DFT results

B19 MoPt, +0.5% axial strain in the [001] direction; DFT (r2SCAN); longest Mo–neighbour distance in the first coordination sphere 2.843 Å; average Poisson strain -0.119 %
Mo₃Nb₂Ti (Cmm2), biaxially strained by +1.2% in the (100) plane; DFT (r2SCAN); longest Mo–neighbour distance in the first coordination sphere 3.255 Å; strain along the (100) plane normal -0.932 %